{"formula": "a-In–Ga–Zn–O with cation ratio In:Ga:Zn = 5:1:3", "case": "metal with a share of the trapped electrons at an O vacancy holding one H (charge -1; with two electrons trapped on metals)", "xc": "r2SCAN ΔSCF", "remark": "not checked against measurements; a learned potential made the glass; most sites may ionize in a larger cell; most sites are probably less stable than at charge +1", "1σ of the Ga 2p CLS (N = 4 sites with Ga as that atom) [eV]": 0.28, "1σ of the In 3d CLS (N = 30 sites with In as that atom) [eV]": 0.18}